Computed values

crystal  symmetry  functional  computed band gap [eV]
Cu$_2$ZrSc  No. 123  DFT (PBEsol)  0.0